{"formula": "hafnium oxide", "sg": "Pca21, no. 29", "case": "Co_i, in the growth that favours it most, with chemical potentials relative to the elements of 0 eV for Co", "xc": "r2SCAN with HSE06 band edges", "remark": "a lower state may be missing; not checked against measurements", "E_f(q = +3, EF = E_VBM) [eV]": -4.38, "E_f(q = +2, EF = E_VBM) [eV]": -2.41, "E_f(q = +1, EF = E_VBM) [eV]": 0.18, "E_f(q = 0, EF = E_VBM) [eV]": 4.18, "E_f(q = -1, EF = E_VBM) [eV]": 9.10, "ΔHf (EF = E_VBM + Eg/2) [eV]": 3.22}
{"formula": "SiBr adsorbed on Mo/Si-terminated tetragonal MoSi2(110)", "xc": "RPBE//rev-vdW-DF2", "remark": "the same calculation in rev-vdW-DF2 missed its lab check; some starts fell apart, so it may be short-lived", "formation energy relative to SiH4(g), HBr(g) and H2(g) [eV]": -1.03}
{"formula": "amorphous InGaZnO4 (cooled at 3 K/ps)", "case": "O atom (bonded to 2 In, 1 Ga and 1 Zn at 1.85 to 2.38 Å), defect-free, quenched sample 2", "xc": "r2SCAN with semicore states", "remark": "such values missed their lab check; a learned potential made the glass; the sign means little, as η is near 1", "¹⁷O C_Q [MHz]": 2.73}
{"formula": "NC4H8⁻ formation via Si atom loss upon electron attachment to gas-phase Si(NC4H8)", "case": "ligand: pyrrolidino", "xc": "PBE0-D3(BJ)//ωB97X-D3(BJ)", "remark": "not checked against measurements", "0 K thermochemical limit for the reaction [eV]": 3.38}
{"formula": "amorphous oxide with a metal composition of In:Ga:Zn = 4:2:3", "case": "O atom (bonded to 2 In, 1 Ga and 1 Zn; 2.79 Å from the defect) at an O vacancy holding two H (charge 0; as two H on metals; the missing O was bonded to 4 In; nearest metals In at 2.1 Å, In at 2.2 Å, In at 2.6 Å, In at 2.6 Å and In at 3.3 Å)", "xc": "r2SCAN", "remark": "not checked against measurements; a learned potential made the glass; with the core hole its sign may differ", "initial-state O 1s core-level shift (CLS) from the mean O binding energy in the defect-free film [eV]": 0.12, "initial-state O 1s core-level binding energy shift relative to the same atom in the defect-free structure [eV]": 0.26}
{"formula": "Si(100)-(2×1) with mixed OH/H termination, one OH and one H on every dimer, all OH on a common side of the row", "case": "etch step (*Si)2(*SiH)Si(OH) + HCl(g) → (*Si)(*SiH)SiCl(OH) + *SiH (HCl breaking the Si-Si back bond), 1.18 nm² cell", "xc": "HSE06-D3(BJ)//r2SCAN+rVV10", "remark": "not checked against measurements", "adsorption energy before reaction (negative if bound) [eV]": -0.54, "energy change from the separated reactants to the product [eV]": -0.41, "energy change of reaction from isolated reactants to product, best site found [eV]": -0.51}
{"formula": "Ta at the coincidence interface of Mo(110) with Ta-terminated WC-type TaN(0001)", "case": "one solute atom per 1.05 nm², matched at 15:14 surface cells, rotated by 0.4°, TaN strained by 1.4% and -0.7%", "xc": "PBEsol", "remark": "the same calculation in r2SCAN missed its lab check; an idealized interface, with no sites tried inside the TaN", "Rice-Wang embrittlement energy per solute atom, signed negative for embrittlers and positive for cohesion enhancers, solute ending up on the TaN fracture surface [eV]": 2.10}
{"formula": "gaseous AsH2Cl⁺", "case": "doublet, cation of: chloroarsine", "xc": "ωB97X-D3(BJ)", "zero-point energy correction [eV]": 0.459}
{"formula": "isolated system of one neutral sodium atom and one neutral cadmium atom", "case": "lowest electronic state found, relative to the separate atoms", "xc": "scalar-relativistic ωB97M-V", "remark": "not checked against measurements", "interaction energy at a separation of 0.5 Å [eV]": 1034.4, "interaction energy at a separation of 0.6 Å [eV]": 586.8, "interaction energy at a separation of 0.7 Å [eV]": 354.1, "interaction energy at a separation of 0.8 Å [eV]": 225.1, "interaction energy at a separation of 0.9 Å [eV]": 147.7, "interaction energy at a separation of 1 Å [eV]": 96.51}
{"formula": "clean (111) facet of bixbyite-structured In2O3", "case": "Cl atom (bonded to 2 In of the surface) of the adsorbed product of the step HfCl4 → HfCl3* + Cl*, coverage 0.56 per nm²", "xc": "r2SCAN ΔSCF on r2SCAN+rVV10 geometries", "remark": "not checked against measurements; the product may have lower forms", "Cl 2p3/2 core-level shift with respect to Hf-bound Cl in gaseous HfCl4 [eV]": -2.59, "initial-state term of ΔEB(Cl 2p3/2) relative to Cl attached to Hf in HfCl4 gas [eV]": -0.99, "Cl 2p3/2 final-state shift (screening part only) vs. Hf-bonded Cl in HfCl4(g) [eV]": -1.60}
{"formula": "dissociative attachment process e + SiOCl(OH) → Cl⁻ + SiO(OH) in the gas phase", "xc": "r2SCAN-D4//ωB97X-D3(BJ)", "remark": "not checked against measurements", "0 K thermochemical limit for the reaction [eV]": 0.84}
{"formula": "isolated system of one neutral sodium atom and one neutral copper atom", "case": "lowest electronic state found, classical scattering by the repulsive part of the potential, by centre-of-mass energy", "xc": "scalar-relativistic r2SCAN", "remark": "not checked against measurements", "momentum-transfer cross section at 100 eV [Å²]": 2.72, "momentum-transfer cross section at 300 eV [Å²]": 1.59, "momentum-transfer cross section at 1000 eV [Å²]": 0.750, "momentum-transfer cross section at 3000 eV [Å²]": 0.345}
{"formula": "Na2PdH2", "sg": "I4/mmm, no. 139", "case": "r2SCAN structure", "xc": "r2SCAN + spin-orbit coupling + Boltzmann transport with a constant mean free path", "remark": "the same calculation in r2SCAN missed its lab check; so anisotropic that a polycrystal's value can lie far from the mean", "normal Hall coefficient at 295 K (low field along a, negative for n-type conduction) [×10⁻¹⁰ m³/C]": -116, "low-field ordinary RH (295 K, H ∥ c) [×10⁻¹⁰ m³/C]": -18.1, "ordinary Hall coefficient R0 in the weak-field limit at 295 K, averaged over directions (negative for electron-like carriers) [×10⁻¹⁰ m³/C]": -83.1}
{"formula": "gas-phase dissociative electron attachment e⁻ + Ge(OEt)2 → Ge(OEt) + OEt⁻", "xc": "ωB97M-V//ωB97X-D3(BJ)", "remark": "not checked against measurements", "0 K thermochemical limit for the reaction [eV]": 2.34}
{"formula": "gas-phase reaction B(SMe)3 → B(SMe)2 + SMe", "xc": "a collision-limit estimate on PBE0-D3(BJ)", "remark": "not checked against measurements", "log10(k∞,max/s⁻¹) at 200 °C": -24.3, "log10(k∞,max/s⁻¹) at 300 °C": -16.6, "log10(k∞,max/s⁻¹) at 400 °C": -11.2}
{"formula": "rhodium aluminide", "sg": "Pm-3m, no. 221", "case": "platinum on an aluminum site at an antiphase domain boundary lying on (110), with a shift of 1/2[1-11], after sliding sideways from the ideal structure", "xc": "RPBE on r2SCAN geometries", "remark": "not checked against measurements; the reference site may not be converged", "ΔE_seg (site adjacent to the fault plane, nearest position, negative = segregation favored) [eV]": -0.153}
{"formula": "isolated system of one neutral cadmium atom and one neutral antimony atom", "case": "lowest electronic state found, classical scattering by the repulsive part of the potential, by centre-of-mass energy", "xc": "scalar-relativistic Hartree-Fock", "remark": "not checked against measurements", "momentum-transfer cross section at 100 eV [Å²]": 5.51, "momentum-transfer cross section at 300 eV [Å²]": 3.61, "momentum-transfer cross section at 1000 eV [Å²]": 2.03, "momentum-transfer cross section at 3000 eV [Å²]": 1.10}
{"formula": "Rh substituting for one Ru atom at a depth of 4.3 Å in Al-terminated RuAl(100)", "xc": "r2SCAN+rVV10 on rescaled rev-vdW-DF2 geometries", "remark": "the same calculation in rev-vdW-DF2 missed its lab check on pure metals", "formation energy of substitutional Rh on the Ru site (referenced to the elemental solids) [eV]": -1.10}
{"formula": "MFM capacitor of tetragonal (P4mm) BaTiO3 (001) with its Ir-terminated IrAl(001) top and bottom electrodes shorted", "case": "16 cation planes thick, ending in TiO2 below and BaO above, CsCl-type IrAl strained to fit the film, abrupt single-domain model, polarized away from the top interface", "xc": "r2SCAN+rVV10", "remark": "not checked against measurements; the electrode is strained by up to 6.2%; carriers spilled into the film in r2SCAN+rVV10, so barriers and fields reflect a pinned band edge, not the interface", "zero-field polarization along the film normal for the mid-film geometry [μC/cm²]": 33.3, "electric displacement field at the center of the film [μC/cm²]": 33.5}
{"formula": "gas-phase reaction Hf(NMe2)3(OSiH3) → Hf(NMe2)3 + OSiH3", "xc": "a collision-limit estimate on ωB97M(2)//PBE0-D3(BJ)", "remark": "not checked against measurements", "log10(k∞,max/s⁻¹) at 200 °C": -46.9, "log10(k∞,max/s⁻¹) at 300 °C": -35.4, "log10(k∞,max/s⁻¹) at 400 °C": -27.3}
{"formula": "germanium", "sg": "Fd-3m, no. 227", "case": "primary knock-on germanium atom, bonded to 4 Ge, 144-atom cell at 0 K, kicked along [-1 -0.52 -0.09], 43° from pointing at a bonded neighbour, on a line that passes 1.2 Å from the Ge atom 3.8 Å ahead, one trajectory after a recoil of 17.2 eV", "xc": "r2SCAN", "remark": "not checked against measurements", "stored defect energy after relaxation [eV]": 6.12}
{"formula": "aqueous Si-H hydrolysis of the SiGe model cluster Si(GeH3)(OH)2-H by H2O", "case": "3 further explicit waters, in pure water, associative path", "xc": "ωB97M-V/SMD//B3LYP-D4", "remark": "this method missed its lab check", "Gibbs free energy of activation ΔG‡ at 25 °C for the greatest climb from the reactants or any previously reached minimum [kJ mol⁻¹]": 100.7, "log10 of the per-bond transition state theory rate in s⁻¹ at 25 °C in pure H2O": -4.8}
{"formula": "gas-phase dissociative electron attachment e⁻ + SiHMe → SiH + CH3⁻", "xc": "CCSD(T)//ωB97X-D3(BJ)", "remark": "not checked against measurements", "0 K thermochemical limit for the reaction [eV]": 3.05}
{"formula": "cleavage of the Ge-H bond in Ge(GeH3)2F-H (Ge cluster model) by aqueous OH⁻", "case": "3 further explicit waters, etchant at 1 mol/L, associative path", "xc": "r2SCAN-D4/SMD//B3LYP-D4", "remark": "this method missed its lab check; rough, as its top isn't a saddle; ωB97M-V's barriers for Ge and SiGe are far above those from measured etch rates", "Gibbs free energy of activation ΔG‡ at 25 °C for the greatest climb from the reactants or any previously reached minimum [kJ mol⁻¹]": 89.4, "log₁₀(k_TST/s⁻¹) per bond (25 °C, [etchant] = 1 M)": -2.9}